First-principles data

cyclo-C(CC)CHCHCCHCH_ads at the Ru(10-11) surface was studied in rev-vdW-DF2, where its adsorbate net charge from Bader charge analysis equals -1.28 e, its work function change upon adsorption at one adsorbate per 0.93 nm² equals -0.67 eV and its ω_max of the adsorbate (harmonic) equals 3076 cm^-1.